DFT results

* Sc4RuIr3 (Im-3m): r2SCAN compression modulus 175 GPa